DFT results

formula & case & functional & remark & result \\
\hline
PtSSe (S-Pt-Se from the bottom) on HfS2 bilayer midway between AbC AbC and AbC BcA stacking & sites lettered from the bottom, anions in capitals, strained to a common lattice & r²SCAN+rVV10 & not checked against measurements & total energy referenced to the AbC AbC stacking order 27.05 meV per unit cell; interlayer spacing d (between the facing atomic planes) 3.115 Å; ΔV (top vacuum − bottom vacuum) 679.1 mV \\
AbC BcA-stacked parallel CdCl2-on-SnSe2 heterobilayer & sites lettered from the bottom, anions in capitals, strained to a common lattice & RPA@PBEsol on r²SCAN+rVV10 geometries & not checked against measurements; sensitive to the layer spacing, which this method didn't relax & total energy referenced to the AbC AbC stacking order -1.72 meV per unit cell \\